First-principles data

r2SCAN gives a ScTa4C4(10-12) slab [P-3m1] a WF of 3.60 eV.